Calculated properties

Formula & Space group & System & Functional & Remark & Result & measured \\
\hline
TiRh4Zn2Ge & P4/mmm & - & hybrid DFT (HSE06) & - & density of electronic states g(E) within roughly 0.2 eV on either side of the Fermi level 0.204 states/eV per atom & - \\
IrRhZnGa & F$\bar{4}$3m & - & DFT (PBEsol) & - & density of electronic states g(E) within roughly 0.2 eV on either side of the Fermi level 0.248 states/eV per atom; mean magnitude of the group velocity on the Fermi surface 9.009 10⁵ m/s; arithmetic mean of the Voigt and Reuss shear moduli 100.4 GPa; polycrystalline Young's modulus (Hill) 262.9 GPa; C$_{11}$ 336.0 GPa; C$_{12}$ 175.7 GPa & - \\
CaPdAg & Imma & - & hybrid DFT (HSE06) & - & density of electronic states g(E) within roughly 0.2 eV on either side of the Fermi level 0.283 states/eV per atom & - \\
Sc2HfZn6 & P6/mmm & - & hybrid DFT (HSE06) & - & density of electronic states g(E) within roughly 0.2 eV on either side of the Fermi level 0.566 states/eV per atom & - \\
La$_{2}$LuNi$_{2}$ & Cmmm & - & hybrid DFT (HSE06) & - & density of electronic states g(E) within roughly 0.2 eV on either side of the Fermi level 0.530 states/eV per atom & - \\
AlCo3Ge2 & P6/mmm & - & DFT (r2SCAN) & - & density of electronic states g(E) within roughly 0.2 eV on either side of the Fermi level 0.638 states/eV per atom; spin polarization near the Fermi level -53.61 %; maximum spin magnetic moment on a single atom 0.231 μ_B & - \\
ReTiMoS$_{6}$ & P3m1 & - & MS-B86bl & - & density of electronic states g(E) within roughly 0.2 eV on either side of the Fermi level 0.377 states/eV per atom; maximum spin magnetic moment on a single atom 0.349 μ_B & - \\
ScCuSi & P6$_{3}$/mmc & -1.6% (0001) biaxial strain & hybrid DFT (HSE06) & - & density of electronic states g(E) within roughly 0.2 eV on either side of the Fermi level 0.283 states/eV per atom; strain-induced change in total energy 6.466 meV/atom; mean in-plane normal stress in the tension-positive convention -4.208 GPa & - \\
BaSbBi & Cmmm & at 4.5 GPa & r2SCAN+rVV10 & doubtful & density of electronic states g(E) within roughly 0.2 eV on either side of the Fermi level 0.314 states/eV per atom & - \\
Ta$_{2}$NbRu & P4/mmm & -1.5% (100) biaxial strain & DFT (PBEsol) & - & density of electronic states g(E) within roughly 0.2 eV on either side of the Fermi level 0.508 states/eV per atom; mean magnitude of the group velocity on the Fermi surface 5.532 10⁵ m/s; strain-induced change in total energy 8.177 meV/atom; mean in-plane normal stress in the tension-positive convention -5.542 GPa & - \\
La4Mg3Ga & R-3m & - & HSEsol & - & density of electronic states g(E) within roughly 0.2 eV on either side of the Fermi level 0.848 states/eV per atom & - \\
Mo$_{4}$Si$_{3}$Ge & C2/m & - & DFT (r2SCAN) & - & density of electronic states g(E) within roughly 0.2 eV on either side of the Fermi level 0.683 states/eV per atom & - \\
ZrW$_{2}$Si$_{6}$ & C222 & - & DFT (r2SCAN) & doubtful: the average over energy may be far from the value at the Fermi level itself, and can even change the other way & density of electronic states g(E) within roughly 0.2 eV on either side of the Fermi level 0.228 states/eV per atom & - \\
Co$_{2}$NbSi$_{2}$ & I4/mmm & +2.4% (100) biaxial strain, out-of-plane dimension fixed & hybrid DFT (HSE06) & - & density of electronic states g(E) within roughly 0.2 eV on either side of the Fermi level 0.352 states/eV per atom; strain-induced change in total energy 23.01 meV/atom; mean in-plane normal stress in the tension-positive convention 11.65 GPa & - \\
CdMgPtSb & F$\bar{4}$3m & - & DFT (LDA) & - & density of electronic states g(E) within roughly 0.2 eV on either side of the Fermi level 0.508 states/eV per atom; mean magnitude of the group velocity on the Fermi surface 6.953 10⁵ m/s & - \\
InGa$_{3}$PBi$_{3}$ & Amm2 & - & PBEsol+D3 & - & density of electronic states g(E) within roughly 0.2 eV on either side of the Fermi level 0.217 states/eV per atom & - \\
Rh$_{2}$PtGa & P4/mmm & - & DFT (LDA) & - & density of electronic states g(E) within roughly 0.2 eV on either side of the Fermi level 0.879 states/eV per atom; mean magnitude of the group velocity on the Fermi surface 3.794 10⁵ m/s & - \\
NiGa2Se4 & P-42m & - & DFT (PBEsol) & - & density of electronic states g(E) within roughly 0.2 eV on either side of the Fermi level 0.624 states/eV per atom; spin polarization near the Fermi level -22.17 %; arithmetic mean of the Voigt and Reuss shear moduli 20.35 GPa; polycrystalline Young's modulus (Hill) 52.92 GPa; C$_{11}$ 61.49 GPa; C$_{12}$ 37.39 GPa & - \\
MgAg2Al2 & C2/m & at 4.5 GPa & DFT (PBEsol) & - & density of electronic states g(E) within roughly 0.2 eV on either side of the Fermi level 0.243 states/eV per atom & - \\
V$_{2}$AuCu & P4/mmm & - & DFT (r2SCAN) & - & density of electronic states g(E) within roughly 0.2 eV on either side of the Fermi level 1.029 states/eV per atom; mean magnitude of the group velocity on the Fermi surface 3.160 10⁵ m/s; direction-averaged ω$_{p}$ 5.111 eV; bare in-plane plasma frequency ω$_{p}$,ab 5.527 eV; c-axis unscreened plasma energy 4.155 eV; ρ × λ (directional average) 7.501 10⁻¹⁶ Ω m² & - \\
Ti$_{2}$RuSi$_{2}$ & P4/mbm & - & DFT (PBEsol) & - & density of electronic states g(E) within roughly 0.2 eV on either side of the Fermi level 0.646 states/eV per atom; arithmetic mean of the Voigt and Reuss shear moduli 107.3 GPa; polycrystalline Young's modulus (Hill) 269.9 GPa; C$_{11}$ 340.8 GPa; C$_{12}$ 152.0 GPa; C$_{13}$ 125.4 GPa & - \\
Cu$_{2}$Ag & P$\bar{3}$m1 & - & DFT (PBEsol) & doubtful & density of electronic states g(E) within roughly 0.2 eV on either side of the Fermi level 0.337 states/eV per atom & - \\
SrCdSi & P6$_{3}$/mmc & constrained to the SrAgSi lattice & hybrid DFT (HSE06) & - & density of electronic states g(E) within roughly 0.2 eV on either side of the Fermi level 0.234 states/eV per atom & - \\
EuGe2-type BaSi$_{2}$ & - & +1.5% (0001) biaxial strain & r2SCAN+D3(BJ) & - & density of electronic states g(E) within roughly 0.2 eV on either side of the Fermi level 0.334 states/eV per atom; mean magnitude of the group velocity on the Fermi surface 5.804 10⁵ m/s; strain-induced change in total energy 4.864 meV/atom; mean in-plane normal stress in the tension-positive convention 1.881 GPa & - \\
TaNb$_{2}$Mo$_{5}$ & I4/mmm & - & hybrid DFT (HSE06) & - & density of electronic states g(E) within roughly 0.2 eV on either side of the Fermi level 0.400 states/eV per atom & - \\
Pd$_{5}$Cu & P4/mmm & - & hybrid DFT (HSE06) & - & density of electronic states g(E) within roughly 0.2 eV on either side of the Fermi level 0.942 states/eV per atom & - \\
AuAg$_{2}$Zn & P4/mmm & constrained to the AuCu$_{2}$Zn lattice & hybrid DFT (HSE06) & - & density of electronic states g(E) within roughly 0.2 eV on either side of the Fermi level 0.260 states/eV per atom; mean magnitude of the group velocity on the Fermi surface 10.82 10⁵ m/s & - \\
Pt2MgGa & P4/mmm & on the lattice of Pt2AgGa & HISS+SOC & - & density of electronic states g(E) within roughly 0.2 eV on either side of the Fermi level 0.179 states/eV per atom; mean magnitude of the group velocity on the Fermi surface 10.47 10⁵ m/s & - \\
CaMg$_{2}$Ag$_{3}$ & P4/mmm & - & hybrid DFT (HSE06) & - & density of electronic states g(E) within roughly 0.2 eV on either side of the Fermi level 0.317 states/eV per atom & - \\
InTe & Fm-3m & - & DFT (r2SCAN) & - & density of electronic states g(E) within roughly 0.2 eV on either side of the Fermi level 0.480 states/eV per atom; mean magnitude of the group velocity on the Fermi surface 9.460 10⁵ m/s & - \\
Cu3Au-type MnZn$_{3}$ & - & - & r2SCAN+rVV10 & not the ground state & density of electronic states g(E) within roughly 0.2 eV on either side of the Fermi level 0.468 states/eV per atom; mean magnitude of the group velocity on the Fermi surface 6.677 10⁵ m/s; spin polarization near the Fermi level -43.15 %; maximum spin magnetic moment on a single atom 3.598 μ_B & MnZn3 (α): ordered moment 2.5 μB (for Mn, neutron diffraction) \\
La$_{3}$GaO & Pm$\bar{3}$m & - & mBEEF & - & density of electronic states g(E) within roughly 0.2 eV on either side of the Fermi level 0.626 states/eV per atom & - \\